First-principles data

- a-HfO2 (6.7 OH/nm²), reaction Ru(tmm)(CO)3 → Ru(tmm)(CO)2* + CO (Ru(tmm)(CO)3 = tricarbonyl(trimethylenemethane)ruthenium) at a full inhibitor layer of acetic acid (bound by AcOH + OH* → C2H3O2* + H2O; 6.7 per nm²), less one molecule per cell,, 1.19 nm² slab cell, gas phase at 10 Pa: transition-state theory on optB88-vdW//r2SCAN+rVV10 (remark: not checked against measurements; a surface atom is drawn up, over an unknown barrier; from a constrained structure, not a true saddle; one patch of a glass that a learned potential made; with estimated vibrations) log10 of the rate constant of the reaction from the adsorbed state in s⁻¹ (250 °C) -31.1
- wurtzite ZnO:Hf with 2.08% cation-site substitution and 2.08% of cation sites vacant for charge compensation, cell and ions relaxed to zero stress, one Zn46HfO48 SQS cell, single ferroelectric domain: r2SCAN+rVV10 (remark: not checked against measurements) elastic constant C11 199 GPa, elastic constant C12 127 GPa, elastic constant C13 107 GPa, elastic constant C33 186 GPa, elastic constant C44 36 GPa
- gaseous carbon monoxide (CO), O atom (bonded to C), free molecule: HSE06 ΔSCF on r2SCAN+rVV10 geometries core-level O 1s binding energy (from the vacuum level, calibrated to one measured line) 542.61 eV, core-level O 1s binding-energy shift (relative to O bonded to 2 H in gaseous H2O) 2.71 eV
- La_i in amorphous La2O3, midgap Fermi level: r2SCAN+rVV10 on r2SCAN geometries (remark: not checked against measurements; a learned potential made the glass) most stable charge state 3 e
- otherwise H-passivated (110) surface of Si, band of the Si-H stretch of SiH bonded to three Si (2 modes per cell) at the reacting site before the step SiH3* → SiH* + H2(g) (at two bonded surface atoms (Ge-SiH3 and Ge-H)), cell covering 1.3 square nanometres: r2SCAN+rVV10 harmonic wavenumber (intensity-weighted mean) 2152 cm-1, anharmonic wavenumber (Morse estimate) 2072 cm-1, harmonic wavenumber with D in place of H 1547 cm-1
- gas-phase NH2⁺ formation via e⁻ + TaF(NH2) → TaF + NH2⁺ + 2e⁻: B2GP-PLYP-D3(BJ)//ωB97X-D3(BJ) (remark: not checked against measurements; a ground state's spin is unsure; spin-contaminated) thermochemical threshold energy at 0 K 15.65 eV
- quartz (O2Si) (P3221), interstitial Cr (Cr_{i}): DD-RSH-CAM (remark: a lower state may be missing; this method missed its lab check on levels) emission width at 300 K (hole capture at charge +1) 0.82 eV
- wurtzite Al0.75Sc0.25N with Zn on 2.08% of the cation sites and Si on 2.08% of the cation sites, stress-free, one quasi-random Al34Sc12SiZnN48 cell: HSE06 (remark: not checked against measurements) lattice constant a 3.218 Å, lattice constant c 5.010 Å
- wurtzite AlN with Zn on 16.7% of the cation sites and Si on 16.7% of the cation sites, (0001) film at 0% biaxial strain, one quasi-random Al32Zn8Si8N48 cell, single domain: r2SCAN (remark: the same calculation in r2SCAN+rVV10 missed its lab check) piezoelectric constant d33,f of a clamped film (along its normal) 2.95 pm/V
- a-InGaZnO (In:Ga:Zn = 4:2:3), O atom (bonded to 4 In; 2.54 Å from the defect) at interstitial H (charge -1; as H on metal; nearest metals Zn at 1.7 Å, In at 2.0 Å, Ga at 2.5 Å, Zn at 3.0 Å and In at 3.1 Å): r2SCAN (remark: not checked against measurements; a learned potential made the glass; usually not the lowest form at this charge; includes a lasting rearrangement of the glass; without the cell's charged background, about 0.2 eV higher per unit of positive charge; with the core hole its sign may differ) initial-state O 1s binding-energy shift (relative to its element's mean in the defect-free film) -0.14 eV, initial-state O 1s binding-energy shift (relative to the same atom without the defect) -0.13 eV
- polar orthorhombic HfO2 (space group Pca2_1) with compensating V_O on 3.12% of O sites and Sr on 6.25% of cation sites, the dopants filling adjacent cation planes normal to the b axis in turn, zero stress, Hf30Sr2O62 supercell, single domain, axis 1 ∥ long axis, axis 3 ∥ P (fluorite reference): r2SCAN+rVV10 (remark: not checked against measurements) elastic constant C11 343 GPa, elastic constant C22 365 GPa, elastic constant C33 383 GPa, elastic constant C23 126 GPa, elastic constant C13 105 GPa, elastic constant C12 133 GPa
- amorphous Ga-Zn oxide (Ga:Zn = 1:2), Zn atom (bonded to 4 O; 3.23 Å from the defect) at interstitial H (charge +1; as a hydroxyl; nearest metals Zn at 2.3 Å, Zn at 2.4 Å, Ga at 2.5 Å, Zn at 2.5 Å and Zn at 2.6 Å): r2SCAN (remark: such values missed their lab check; a learned potential made the glass) quadrupole coupling C_Q of ⁶⁷Zn 11.9 MHz, field-gradient asymmetry η 0.69
- amorphous InGaZnO4 with a low mass density of 5.53 g cm⁻³, O vacancy (charge +1; the missing O was bonded to 3 In and 1 Ga; nearest metals In at 1.7 Å, Ga at 2.0 Å, In at 2.5 Å, In at 2.5 Å and Zn at 3.3 Å): LAK on r2SCAN geometries (remark: not checked against measurements; a learned potential made the glass; this form is never the stable one in HSE06) standard deviation of the whole ESR pattern from In, Ga and H hyperfine splittings 183.4 mT, standard deviation of the whole ESR pattern from In, Ga and H hyperfine splittings (without the nucleus that adds most) 31.2 mT, participation ratio of the spin (as a share of a cell of about 170 atoms) 0.060
- single Mo_Si defect 4.4 Å beneath the Si-terminated t-MoSi2(112) surface: r2SCAN+rVV10 on rescaled rev-vdW-DF2 geometries (remark: the same calculation in rev-vdW-DF2 missed its lab check on pure metals) substitution energy (Mo taken from solid Mo, Si returned to solid Si) 2.46 eV
- reaction CuCl* + Zn* → ZnCl* + Cu* on Cu(111): harmonic transition-state theory on RPBE//rev-vdW-DF2 (remark: the saddle is only one stage's, and another may be higher; DFT didn't follow the whole path) log10 of the backward rate constant in s⁻¹ (300 °C, per site at unit coverages) 8.7
- a-Al2O3 (7.2 OH/nm²), Zn atom (in C2H5Zn; bonded to C, and to 3 O of the surface) of reacted ZnEt2 (split into C2H5Zn (on O) and C2H5 (on Al)), at a coverage of 0.45/nm²: PBEsol ΔSCF on r2SCAN+rVV10 geometries (remark: not checked against measurements; one small patch, and a learned potential made the glass; the surface is metastable, as it has a lower form; other products may be lower) core-level Zn 2p3/2 binding-energy shift (relative to Zn bonded to 2 C in gaseous ZnEt2) -1.72 eV